Simulation summary

At the PBEsol level, cobalt metal (P6_3/mmc) (uniaxial strain ⊥ (10-10), zero transverse strain) (remark: past the first instability in PBEsol) shows a spacing of the Co-Co neighbours stretched most by the load at 15% strain in tension of 2.738 Å, a spacing of the Co-Co neighbours stretched most by the load at 18% strain in tension of 2.796 Å, a spacing of the Co-Co neighbours stretched most by the load at 21% strain in tension of 2.853 Å, a spacing of the Co-Co neighbours stretched most by the load at 24% strain in tension of 2.911 Å, a spacing of the Co-Co neighbours stretched most by the load at 27% strain in tension of 2.969 Å and a spacing of the Co-Co neighbours stretched most by the load at 30% strain in tension of 3.027 Å.